- tetragonal AsBeLi (P4/nmm), arsenic-site selenium, 1/8 substitution: PET-OMat-S (machine-learned potential) energy of substitution -0.08 eV
- orthorhombic Si₄TaTi₂V (Pmm2), vanadium-site zirconium, 1/4 substitution: r2SCAN meta-GGA energy of substitution -0.25 eV
- tetragonal Al₉Nb₃Ti₄ (P4/mmm), titanium-site magnesium (site 3 of 3), 1/8 substitution: r2SCAN meta-GGA energy of substitution 1.19 eV
- tetragonal La₂Sb (I4/mmm), antimony-site lead, 1/10 substitution: r2SCAN meta-GGA (remark: doubtful: it includes the strain energy of another functional's geometry) energy of substitution 1.26 eV
- 4H-carborundum, silicon-site phosphorus (site 2 of 2), 1/16 substitution: DFT (PBEsol) energy of substitution 1.87 eV
- ReMoO6 (P4mm), Nb substituting for Mo, 1 in 4: PET-MAD-S 1.6 (machine-learned potential) energy of substitution -2.20 eV
- PdSe2 (Pa-3), Au substituting for Pd, 1 in 8: SevenNet-l3i5 (machine-learned potential) energy of substitution 0.90 eV
- rhombohedral HgSTeZn (R3m), mercury-site aluminum, 1/7 substitution: MACE-MPA-0 (machine-learned potential) energy of substitution -1.37 eV